Computed values

crystal, space group, system, functional, remark, result
Nb2TaW6, C2/m, -, r2SCAN-L, -, D(E) averaged from about 0.4 eV below to about 0.4 eV above E_F 0.476 states/eV per atom
BaAuGa, P213, "neutral missing Ga atom, 24-atom cell", optB88-vdW, -, D(E) averaged from about 0.4 eV below to about 0.4 eV above E_F 0.561 states/eV per atom
Cs2TcBr4I2, I4/mmm, "neutral Tc vacancy, 36-atom cell", r2SCAN+SOC, "doubtful: a missing or small moment may come from starting with too little spin, or none", D(E) averaged from about 0.4 eV below to about 0.4 eV above E_F 0.766 states/eV per atom
W2Al5, P4/mbm, -, MS0, -, D(E) averaged from about 0.4 eV below to about 0.4 eV above E_F 0.427 states/eV per atom
Cs4CaF5, I4/m, -, hybrid DFT (HSE06), -, D(E) averaged from about 0.4 eV below to about 0.4 eV above E_F 0.128 states/eV per atom
Hf5NbRu6, Immm, -, DFT (LDA), -, D(E) averaged from about 0.4 eV below to about 0.4 eV above E_F 0.544 states/eV per atom
Nb15Rh, Pm-3m, "Zr atom occupying a Nb lattice site (site 4 of 4), 1 in 30", DFT (PBEsol), -, D(E) averaged from about 0.4 eV below to about 0.4 eV above E_F 1.152 states/eV per atom
La3Ir8In, R3m, "Ge atom occupying an In lattice site, 1 in 4", DFT (PBEsol), -, D(E) averaged from about 0.4 eV below to about 0.4 eV above E_F 0.870 states/eV per atom
TiTaRuAl5, P4/mmm, "neutral interstitial H, 32-atom cell", mBEEF, -, D(E) averaged from about 0.4 eV below to about 0.4 eV above E_F 0.580 states/eV per atom
NbW3Se6Te2, Pm, -, hybrid DFT (HSE06), -, D(E) averaged from about 0.4 eV below to about 0.4 eV above E_F 0.199 states/eV per atom
D03-ordered triiron aluminide, -, "Ca atom occupying a Fe lattice site (next to 4 Al and 4 Fe), 1 in 24", DFT (PBEsol), -, D(E) averaged from about 0.4 eV below to about 0.4 eV above E_F 0.970 states/eV per atom; spin polarization around the Fermi energy -28.49 %; total magnetic moment per cell 44.41 μ_B; largest on-site spin moment 2.381 μ_B
Ti5Ga2Sn, Fmmm, "neutral Sn antisite on the Ti site (site 3 of 3), 32-atom cell", BEEF-vdW, -, D(E) averaged from about 0.4 eV below to about 0.4 eV above E_F 1.144 states/eV per atom